| crystal | space group | case | method | CBM effective mass [m₀] |
|---|---|---|---|---|
| C4H4O2 | P21 | P = 2 GPa | PBEsol+D3(BJ) | 1.65 |